Simulation summary

According to r2SCAN meta-GGA, holmium nickel silicide (HoNiSi2) (space group Cmcm) has an elastic constant (C44) of 93.8 GPa, an elastic constant (C55) of 75.2 GPa and an elastic constant (C66) of 83.0 GPa. According to r2SCAN meta-GGA, intermetallic La12Ga5Sn (space group Immm) has a states at the Fermi level per eV per atom of its element (La 5d) of 0.89, a states at the Fermi level per eV per atom of its element (La 4f) of 0.078, a states at the Fermi level per eV per atom of its element (Ga 4s) of 0.017, a states at the Fermi level per eV per atom of its element (Ga 4p) of 0.32, a states at the Fermi level per eV per atom of its element (Sn 5s) of 0.006 and a states at the Fermi level per eV per atom of its element (Sn 5p) of 0.15. At the r2SCAN+rVV10 level, rubidium lithium tin antimonide (RbLiSnSb2) (space group I-4m2) shows a sunlight absorbed by an opaque piece of 66 %, a daylight through a 10 nm film of 46 %, a width of hyperbolic range of 0.00 eV and a mean interband ε2 from 800 to 2500 nm of 4.9. At the r2SCAN+U level, Fe7MnCa3Sr5O24 (space group Cm) shows a nearest neighbours (Fe–O) of 1.88 Å, a nearest neighbours (Mn–O) of 1.89 Å, a nearest neighbours (Ca–O) of 2.43 Å and a nearest neighbours (Sr–O) of 2.49 Å. At the r2SCAN meta-GGA level, strontium nickel tin antimonide (SrNi2SnSb) (space group P4/nmm) shows a reflectance (450 nm) of 30 %, a reflectance (550 nm) of 43 %, a reflectance (633 nm) of 54 % and a reflectance (650 nm) of 55 %. At the r2SCAN meta-GGA level, vanadium gallium nitride (V10Ga6N) (space group P-31m) shows an energy of formation of -0.4 eV per atom. According to r2SCAN meta-GGA, Ag6AuZn5 (space group Immm) has an interband ε2 (0.5 eV) of 89, an interband ε2 (0.75 eV) of 26, an interband ε2 (1 eV) of 11, an interband ε2 (1.25 eV) of 5.9, an interband ε2 (1.5 eV) of 4.1 and an interband ε2 (2 eV) of 5.9. At the r2SCAN meta-GGA level, scheelite-type OsRbO4 shows a quadrupole coupling size (O) of 4.23 MHz and a highest NQR line (O) of 1.14 MHz. According to r2SCAN meta-GGA, hafnium nickel boride (HfNi4B4) (space group P4_2/nmc) has a unscreened plasma energy of free electrons of 4.11 eV, a least unscreened plasma energy over polarisations of 3.73 eV, a lowest plasmon of 20.95 eV, a sunlight absorbed by an opaque piece of 43 %, a daylight through a 10 nm film of 26 % and a width of hyperbolic range of 0.00 eV. At the r2SCAN+SOC level, intermetallic NiRhPdPt (space group I-4m2) shows a magnetic anisotropy constant of 1.74 MJ/m³, a magnetic anisotropy energy of 0.30 meV per magnetic atom, a magnetic anisotropy field of 7.3 T, a magnetic hardness parameter of 2.48, a bound on the energy product of 71 kJ/m³ and a spin magnetisation of 0.60 T. At the r2SCAN+rVV10 level, C30H32N6O2 (space group P-1) shows a distance to the next valence band of 0.09 eV. According to r2SCAN+rVV10, Rb2PbMgBr6 (space group P21/c) has an energy above hull of 22 meV/atom, a cohesive energy of 3.18 eV/atom, a density of 4.41 g/cm³ and a formation energy with spin-orbit coupling of -1.601 eV/atom. According to r2SCAN meta-GGA, Sn2CuSeS3 (space group R-3m) has a band centre from the Fermi level (filled shells, Se 4p) of -3.71 eV, an electrons per atom (filled shells, S 3p) of 4.6 and a band centre from the Fermi level (filled shells, S 3p) of -4.13 eV. According to r2SCAN meta-GGA, Ti6ON (space group P-31c) has a mean interband ε2 from 800 to 2500 nm of 36. At the r2SCAN meta-GGA level, intermetallic KSrPd4 (space group F-43m) shows an electrons per atom (filled shells, K 3p) of 6.0, a band centre from the Fermi level (filled shells, K 3p) of -14.29 eV, an electrons per atom (filled shells, Pd 4d) of 9.5 and a band centre from the Fermi level (filled shells, Pd 4d) of -2.26 eV. At the r2SCAN meta-GGA level, half-Heusler CuMgSb shows an elastic constant (C11) of 119 GPa, an elastic constant (C12) of 53.9 GPa and an elastic constant (C44) of 53.9 GPa.